Simulation summary

crystal & symmetry & system & functional & remark & result \\
\hline
3R-TaS$_2$ & - & -1% uniaxial strain along [0001] & r2SCAN+D3(BJ) & - & theoretical VBM–CBM gap 0.00 eV \\
Cd2HgZn2S5 & R3m & - & HSE06 hybrid DFT & - & CBM effective mass 0.16 m_0 \\
indium gallium aluminum nitride InGaAl₂N₄ & P4̄2m, No. 111 & - & PET-MAD-S 1.6 (machine-learned potential) & - & formation energy from the elements -0.96 eV/atom \\
LaRhZnGe$_2$ & I$\bar{4}$m2 & - & SCAN+rVV10 & doubtful: it includes the strain energy of another functional's geometry & formation energy from the elements -0.79 eV/atom \\
CsNaH$_2$I$_4$ & I422 & - & DFT-LDA & - & hole effective mass (harmonic mean over directions) 0.655 m_0 \\
Cs$_2$SbO$_3$F & I4mm & - & DFT (PBEsol) & - & K$_0$ 37 GPa \\
CoPt$_2$NiSi$_2$ & R3m & - & r2SCAN meta-GGA & - & unit-cell edge length a 3.807 Å; lattice parameter c 19.57 Å; density ρ 11.44 g/cm³; nearest-neighbor distance averaged over all atoms 2.285 Å; minimum distance from Ni to its nearest neighbors 2.244 Å; longest Ni–X distance (X = first-shell neighbor) 2.308 Å \\
HfSn$_2$S$_6$ & R$\bar{3}$ & - & MACE-MPA-0+D3(BJ) (machine-learned potential) & - & lowest optical phonon frequency at Γ (imaginary shown as negative) 61.24 1/cm \\
SrAl$_2$S$_4$ & I422 & +1.6% biaxial strain in the (110) plane, other dimensions held & r2SCAN+D3(BJ) & - & strain energy E$_s$ 4.311 meV atom⁻¹; average in-plane stress (σ$_{xx}$ + σ$_{yy}$)/2 (tensile > 0) 1.802 GPa \\
In$_2$Sb & P6$_3$/mmc & - & HSE06 hybrid DFT & - & electronic DOS in a window of about ±0.4 eV centered on the Fermi energy 0.340 states/eV per atom \\
Tl$_2$Ga$_2$Se$_3$Te & R3m & - & HSE06+D3(BJ) & - & theoretical smallest direct gap 0.478 eV \\
Hf3TaP4 & P3m1 & - & DFT (PBEsol) & without LO-TO splitting & highest phonon wavenumber at q = 0 (without LO–TO splitting) 417 1/cm \\
Pb$_2$CrSbO$_6$ & C2/m & - & DFT (PBEsol) & - & lowest optical phonon frequency at Γ (imaginary shown as negative) 45.48 1/cm \\
TiMo$_2$NbC$_2$ & Pm & - & HSE06 hybrid DFT & - & theoretical VBM–CBM gap 0.00 eV \\
CaFeO$_4$ & I$\bar{4}$ & on the lattice of CaRuO4 & AM05 & - & maximum local spin moment 1.129 Bohr magnetons \\
Hf6ZrTiPd4 & I4mm & - & DFT (PBEsol) & - & electronic DOS in a window of about ±0.4 eV centered on the Fermi energy 0.681 states/eV per atom; arithmetic mean of the Voigt and Reuss shear moduli 57.99 GPa; E$_{Hill}$ 153.6 GPa; frequency of the highest optical mode at Γ in the computed cell 227.6 1/cm; ΔE$_{mix}$ vs. P4mm Hf$_3$TiPd$_2$ and P4mm Hf$_3$ZrPd$_2$ 6.370 meV atom⁻¹; polycrystalline Poisson's ratio ν (Hill average) 0.324 \\